First-principles data

[r²SCAN] amorphous Ga-Zn oxide (Ga:Zn = 5:1), Ga atom (bonded to 4 O; 3.55 Å from the defect) at an O vacancy holding one H (charge +1; as H on metal; the missing O was bonded to 3 Ga; nearest metals Ga at 2.0 Å, Ga at 2.4 Å, Ga at 2.5 Å, Ga at 3.1 Å and Zn at 3.5 Å) (remark: such values missed their lab check; a learned potential made the glass): C_Q (e²qQ/h) of ⁷¹Ga = 6.4 MHz, quadrupole asymmetry parameter η = 0.33